Computed values

compound; case; functional; remark; net Rh gain per ALD cycle at a substrate temperature of 100 °C [atoms/nm²]; net Rh gain per ALD cycle at a substrate temperature of 200 °C [atoms/nm²]
thermal ALD of Rh on Rh(111) from [RhCl(CO)2]2, then CH3CH(CH3)OH; doses: 10 Pa for 2 s then 100 Pa for 10 s, with 5 s purges; a mean-field microkinetic model on rev-vdW-DF2 (worse than guessing on published processes); "this model missed its lab check; the model has no sink for the precursor's carbon, so any that stays limits growth; no growth of Rh; that may be false, as this functional puts deposition too far uphill"; 0.00; 0.017